Simulation summary

## GaInSc$_2$O$_6$ (space group R3), R3 order with 12% unlike pairs
MACE-MPA-0 (machine-learned potential) results
E$_{rel}$ (reference: R3 ordering, 100% unlike pairs): -7.078 meV atom⁻¹